Calculated properties

At the rev-vdW-DF2//r2SCAN+rVV10 level, the reaction MoCp2H2 → MoH(C5H5)2* + H* (MoCp2H2 = bis(cyclopentadienyl)dihydridomolybdenum) at a full inhibitor layer of (dimethylamino)trimethylsilane (bound by SiMe3(NMe2) → SiC5H14N* + ½ H2; 2.0 per nm²), less one molecule per cell, on bare tungsten(110) (1.48 nm² periodic slab model) (remark: not checked against measurements; from a constrained structure, not a true saddle) shows a transition-state level, with the zero of energy at the separated reactants of -3.64 eV, an activation barrier relative to the adsorbed state of 0.24 eV and a shift of the transition-state energy by the inhibitor, inhibited less uninhibited surface, each at its best site of 0.84 eV.